DFT results

orthorhombic Al5N3PAs (Imm2, orthorhombic)
functional: WC
N(E) within ~0.2 eV of EF: 0.046 states/eV per atom

orthorhombic TiNbRu2Co2 (Imm2, orthorhombic)
functional: r2SCAN+rVV10
N(E) within ~0.2 eV of EF: 1.172 states/eV per atom